DFT results

PBEsol+DMFT predicts that TiVS4 (P-3m1) has a largest lasting magnetic moment of any d shell in the paramagnetic regime of 0.628 Bohr magnetons, a largest equal-time local magnetic moment of any d shell of 1.873 Bohr magnetons and a quasiparticle mass enhancement of 1.561. PBEsol+DMFT gives hexagonal FeSn8 (#189) a largest lasting magnetic moment of any d shell in the paramagnetic regime of 0.629 Bohr magnetons, a largest equal-time local magnetic moment of any d shell of 1.849 Bohr magnetons and a quasiparticle mass enhancement of 1.294. PBEsol+DMFT predicts that ScCr2AlO6 (R3) (-0.8% uniaxial strain along [0001]) has a largest lasting magnetic moment of any d shell in the paramagnetic regime of 2.912 Bohr magnetons and a largest equal-time local magnetic moment of any d shell of 3.056 Bohr magnetons. PBEsol+DMFT gives rhombohedral PdNi5Te6Se2 (#160) (under an applied pressure of 1 GPa) a largest lasting magnetic moment of any d shell in the paramagnetic regime of 0.124 Bohr magnetons, a largest equal-time local magnetic moment of any d shell of 1.037 Bohr magnetons and a quasiparticle mass enhancement of 1.234.